DFT results

With LDA, we obtain for intermetallic CuVAl in I4mm, #107 (remark: doubtful: it includes the strain energy of another functional's geometry) an enthalpy of formation of -0.1 eV per atom. Calculations on intermetallic MoIr3Co2 in P-6m2, #187 with PBEsol yield an enthalpy of formation of -0.1 eV per atom. With LAK, we obtain for TaMoAsSb in Imm2, #44 (remark: doubtful: it includes the strain energy of another functional's geometry) an enthalpy of formation of 0.0 eV per atom. Calculations on In2BiP in P-4m2 with rSCAN (remark: doubtful: it includes the strain energy of another functional's geometry) yield an enthalpy of formation of -0.1 eV per atom. With AM05, we obtain for InP3N4 in Cm, #8 (remark: doubtful: it includes the strain energy of another functional's geometry) an enthalpy of formation of 0.2 eV per atom. With PBEsol, we obtain for intermetallic RhPt6Ag3 in P3m1, #156 an enthalpy of formation of 0.0 eV per atom. With r2SCAN+rVV10, we obtain for Li3MgMo2Pd18 in I4mm (remark: doubtful: it includes the strain energy of another functional's geometry) an enthalpy of formation of -0.2 eV per atom. With r2SCAN, we obtain for Be3Hg5S7Se in P3m1, #156 (remark: doubtful) an enthalpy of formation of -0.4 eV per atom. With MACE-MPA-0+D3(BJ) (machine-learned potential), we obtain for mercury zinc sulfide (Hg3Zn2S5) in R3m, #160 an enthalpy of formation of -0.4 eV per atom. With PBEsol, we obtain for hafnium zirconium tantalum sulfide (HfZrTaS6) in R3, #146 (remark: doubtful: it includes the strain energy of another functional's geometry) an enthalpy of formation of -1.4 eV per atom. With LDA, we obtain for tungsten cobalt nickel silicide (W2CoNi2Si4) in P3m1, #156 an enthalpy of formation of -0.1 eV per atom. Calculations on barium calcium oxide (Ba3CaO4) in Cmmm, #65 with MACE-MPA-0 (machine-learned potential) yield an enthalpy of formation of -2.6 eV per atom. Calculations on beryllium cadmium zinc sulfide (BeCd3Zn6S10) in Pm, #6 with OFR2 (remark: doubtful: it includes the strain energy of another functional's geometry) yield an enthalpy of formation of -0.8 eV per atom. Calculations on cobalt nickel boride (CoNiB) in Aem2, #39 with PET-OMat-S (machine-learned potential) yield an enthalpy of formation of -0.2 eV per atom. Calculations on Ag2SiTe3 in Imm2, #44 with PET-MAD-S 1.6 (machine-learned potential) yield an enthalpy of formation of -0.1 eV per atom. With HSE06, we obtain for indium aluminum oxide (In6Al2O) in Fm-3m, #225 (remark: doubtful: it includes the strain energy of another functional's geometry) an enthalpy of formation of 0.0 eV per atom. Calculations on Eu3Zn6Al3SiGe2 in C2, #5 with PET-OMat-S (machine-learned potential) yield an enthalpy of formation of -0.4 eV per atom. Calculations on W2TiMoS8 in P3m1 with SevenNet-0 (machine-learned potential) (remark: doubtful: it includes the strain energy of another functional's geometry) yield an enthalpy of formation of -1.0 eV per atom. With r2SCAN, we obtain for LiPdAu3C6N6 in P312, #149 an enthalpy of formation of 0.3 eV per atom. Calculations on La2TaN3O in Immm, #71 with RPA@r2SCAN yield an enthalpy of formation of -1.9 eV per atom. With vdW-DF-C09, we obtain for intermetallic W2Ir3Ru3 in P-3m1, #164 (remark: doubtful: it includes the strain energy of another functional's geometry) an enthalpy of formation of -0.3 eV per atom. With MACE-MPA-0 (machine-learned potential), we obtain for scandium telluride (Sc2Te) in P-3m1, #164 (remark: doubtful: it includes the strain energy of another functional's geometry) an enthalpy of formation of -0.6 eV per atom. With LDA, we obtain for C6H8FNS2 in P41 (remark: doubtful: it includes the strain energy of another functional's geometry) an enthalpy of formation of -0.2 eV per atom. With SG4, we obtain for intermetallic AgAu4PbSn2 in Pmm2, #25 an enthalpy of formation of 0.0 eV per atom. Calculations on intermetallic Co3Ni7 in C2/m, #12 with PBEsol yield an enthalpy of formation of 0.0 eV per atom. Calculations on As3SbSTe5 in R3m, #160 with rev-vdW-DF2 yield an enthalpy of formation of 0.0 eV per atom. Calculations on W3S2Se2Te2 in P3m1, #156 (P3m1 order with 4% unlike pairs) with LDA (remark: doubtful: it includes the strain energy of another functional's geometry) yield an enthalpy of formation of -0.5 eV per atom. Calculations on Ga2Al3N5 in C2/m with PBEsol yield an enthalpy of formation of -0.9 eV per atom. Calculations on intermetallic FeCu2Al4 in R-3m, #166 (R-3m order with 50% unlike pairs) with PBEsol yield an enthalpy of formation of -0.2 eV per atom. Calculations on GeSi4C7 in Amm2, #38 with rev-vdW-DF2 yield an enthalpy of formation of 1.0 eV per atom. Calculations on intermetallic TiMnPt2 in P4/mmm, #123 with RPA@PBEsol (remark: doubtful: it includes the strain energy of another functional's geometry) yield an enthalpy of formation of -0.8 eV per atom. Calculations on ScSnN in P-6m2 with PET-MAD-S 1.6 (machine-learned potential) yield an enthalpy of formation of -0.9 eV per atom.